substitutional Ta on the Al site at the Σ5 (310)[001] symmetric tilt grain boundary in L1₂-ordered Al3Sc, solute on the Al site 2.2 Å away from the interface plane, boundary area of 1.06 nm² per solute atom by r2SCAN meta-GGA (remark: not checked against measurements) => segregation energy relative to a substitutional site in bulk Al3Sc (negative = favorable segregation) -0.54 eV